Calculated properties

compound	case	functional	remark	energy relative to the lowest-energy form with site symmetry 1 [eV]	average H nearest-neighbor distance [Å]	d_min(H–NN) [Å]	largest first-shell H–neighbor separation [Å]	off-centre displacement of hydrogen [Å]
substitutionally H-doped Zn₂SnO₄ (P₄₁₂₂) (6.25% of O sites, 3.1×10²¹ cm⁻³)	periodic array of neutral dopants, site beside 3 Zn and 1 Sn, at the undoped r2SCAN lattice, a competing form, moved to the site beside 2 Zn and 2 Sn, site symmetry 1	DFT-r2SCAN	not checked against measurements	0.39	2.241	1.743	2.640	0.39